Simulation summary

Calculations on Ag3BiSe4 (No. 121) with vdW-DF-cx (remark: without LO-TO splitting) yield a top zone-centre optical mode of 179 1/cm.